DFT results

PBEsol run on Li2TlAsSe4 (space group No. 121) (remark: doubtful) finished: mean electronic relative permittivity = 9.860, long-wavelength refractive index (mean over directions) = 3.140
PBEsol run on VMo8 (space group I4/mmm), neutral Mo vacancy (next to 8 Mo), 27-atom cell, Mo-rich finished: defect formation energy = 3.20 eV
HSE06 run on MgTi2CrIr2Al2 (space group No. 115) finished: density of states within about 0.4 eV of the Fermi level = 0.088 states/eV per atom, spin polarisation near the Fermi level = 82.40 %, largest spin moment on one atom = 3.532 μB
PBEsol run on Ag3NO3Se (space group No. 161), P incorporated on the Se sublattice, site fraction 1/4 finished: net spin moment of the cell = 0.981 μB, largest spin moment on one atom = 0.155 μB
r2SCAN+D3(BJ) run on InGaSe2 (space group No. 51) finished: volume = 27.3 Å³/atom
PBEsol run on Ni4ZnO8 (space group R-3m), neutral Li interstitial, 26-atom cell, from the pure elements (remark: not the ground state) finished: defect formation energy = -2.85 eV
PET-OMat-S (machine-learned potential) run on Ti8Mo4Ni3Rh (space group No. 221) finished: shear modulus (Hill average) = 70.41 GPa, Young's modulus (Hill average) = 185.6 GPa, highest zone-centre vibration of the computed cell = 323.4 cm⁻¹, energy of mixing from Ti2MoNi and Ti2MoRh in the Fm-3m structure = 2.784 meV/atom, Poisson's ratio (Hill average) = 0.318, longitudinal speed of sound in a polycrystal = 5.981 km/s
PBEsol run on cubic Y2O3 (space group Ia-3), Ta substituting for Y (site 1 of 2), 1 in 16 (remark: doubtful: the cell isn't fully relaxed) finished: net spin moment of the cell = 0.593 μB, largest spin moment on one atom = 0.386 μB
GAM run on WCoGe2Si2 (space group No. 123) finished: density of states within about 0.4 eV of the Fermi level = 0.370 states/eV per atom
SG4 run on β1-Cu3Al, Pb incorporated on the Al sublattice, site fraction 1/8 (remark: doubtful: it includes the strain energy of another functional's geometry) finished: substitution energy = 2.02 eV
PBEsol run on Sr4PSe2 (space group No. 11), Sb incorporated on the P sublattice, site fraction 1/4 finished: substitution energy = -0.07 eV
PET-OMat-S (machine-learned potential) run on Al2S3 (space group I41md), neutral Al-on-S antisite (2-fold site), 40-atom cell, S-rich finished: defect formation energy = 6.87 eV